First-principles data

## beta-silicon nitride, C–vacancy defect pair (C_Si–V_Si)
PBE0 results
remark: the host may rearrange around C_Si–v_Si(-2); C_Si–v_Si(-4) may not be converged; C_Si–v_Si can rearrange into a lower defect
transition level ε(4-/2-) measured from the VBM: 3.83 eV

## monoclinic YSbSe₃ [P2₁/m], Mg incorporated on the Y sublattice (Mg_Y), in the growth that favours it most
r²SCAN+rVV10 with HSE06 band edges results
formation energy (EF = Eg/2): 0.00 eV